First-principles data

Crystal; Space group; Case; Theory; Mean atomic volume [A^3/atom]
HfMoS2Te2; P-6m2; -; rev-vdW-DF2; 24
AgInGa4S4Se4; P-42m, tetragonal; -; HSE06; 25
Ag2ZnGeTe4; I-42m, tetragonal; -; r²SCAN; 31
K2Li2PtO4; C2/m, monoclinic; ε_[001] = -0.5%, uniaxial; HSE06; 12